First-principles data

compound & symmetry & theory & result \\
\hline
Hf2ZrCN2 & I4/mmm & DFT-PBEsol & calculated band gap 0.00 eV \\
TiHf$_{4}$N$_{5}$ & I4/mmm & DFT (LDA) & density of states within about 0.4 eV of the Fermi level 0.332 states/eV per atom \\